Computed values

We ran LDA on NaAlSe2 (No. 122) and found that its calculated largest gap near EF is 2.460 eV and its calculated energy gap between occupied and unoccupied states is 2.460 eV.